## TlBi₄O₄Cl₇ in Cc
HSE06+D3 results
density: 6.89 g/cm³

## Sr2BiCuO6 in C2/m
r²SCAN results
volume: 13.0 Å³/atom

## BaAg₂ in P6/mmm
r²SCAN results
density: 6.55 g/cm³
energy above competing phases: -33 meV/atom
cohesive energy: 2.88 eV/atom
states at Fermi level: 0.35 per eV per atom

## SrGaC3 in R-3m
r²SCAN results
volume: 15.2 Å³/atom

## Ni₂IrZn₂ in C2/m
r²SCAN results
remark: the magnetic order is undecided
largest atomic moment: 0.80 μB
magnetisation: 0.15 T
size of the spin polarisation at Fermi level: 27 %

## Zr₂Ni (111) surface in Cmcm, no spin
r²SCAN results
surface energy: 1.70 J/m2

## TlCrVO₇ in P1
r2SCAN+U results
volume: 15.9 Å³/atom

## CsRb₂BN₂ (101̄0) surface in P6₃/mmc, another cut
r2SCAN+rVV10 results
remark: may be polar
surface energy: 0.50 J/m2

## BaRhGe in Pnma
a learned potential, on a structure that the potential relaxed and DFT didn't results
volume by a learned potential, on a structure that it relaxed and DFT didn't: 26.52 Å³ per atom
formation energy by a learned potential, on a structure that it relaxed and DFT didn't: -0.571 eV per atom
energy above rivals by a learned potential, on a structure that it relaxed and DFT didn't: 133 meV per atom

## Ti2GaN in P63/mmc, (10-13) surface
r²SCAN results
surface energy: 2.12 J/m2

## LaTeS in Cmce
r²SCAN results
energy of formation: -1.95 eV/atom

## Cs₂Cd₂O₃ (111̄) surface in P2₁/m
r2SCAN+rVV10 results
surface energy: 0.55 J/m2

## LuTeBr (001) surface in C2/m
r2SCAN+D4 results
ionization energy: 5.68 eV

## LiRhSb in P4/nmm
r2SCAN+rVV10 results
net moment: 0.00 μB/atom

## Ba₂MgSn₂ (010) surface in Cmcm
r²SCAN results
surface energy: 0.29 J/m2

## Co3BeSi2 in P-3m1
GGA-PBE results
density: 6.66 g/cm³
energy above competing phases: 56 meV/atom
cohesive energy: 5.19 eV/atom
states at Fermi level: 0.39 per eV per atom

## AcSBr (101) surface in Pnma
r2SCAN+rVV10 results
surface energy: 0.70 J/m2

## CoSi2 on Si, type A, 2/3 B in plane 2, doped to 3 × 10²⁰ cm⁻³
PBEsol interface lineup with HSE06 bulk band edges including spin-orbit coupling results
electron barrier: 0.792 eV

## AcIr₂ (111) surface in Fd3̄m, another cut
GGA-PBE results
surface energy: 1.44 J/m2

## Cd3TeO6 in R-3
r²SCAN results
density: 6.88 g/cm³
energy above competing phases: -60 meV/atom
cohesive energy: 3.57 eV/atom

## Sc₂CBr₂ in P3̄m1
HSE results
computed least direct gap: 2.02 eV

## ScWO₄F in C2/c
r²SCAN results
energy of formation: -3.07 eV/atom

## Ba₂IrAu in Fm3̄m
GGA-PBE results
net moment: 0.00 μB/atom

## SrCu in P6₃/mmc
GGA-PBE results
net moment: 0.00 μB/atom